DFT-PBEsol run on beta-Co2As2O7 (space group C2/m) (remark: doubtful: it relaxed to a cell whose proportions differ from the given one's by over 8%) finished: formation energy per atom = -0.99 eV/atom
DFT-PBEsol run on TlGa2AlAs4 (space group I-42m) finished: formation energy per atom = -0.21 eV/atom
DFT-PBEsol run on Ti6InGaN2 (space group Fm-3m) finished: formation energy per atom = -1.03 eV/atom
DFT-PBEsol run on FeGa2Se4 (space group I-42m) finished: formation energy per atom = -0.40 eV/atom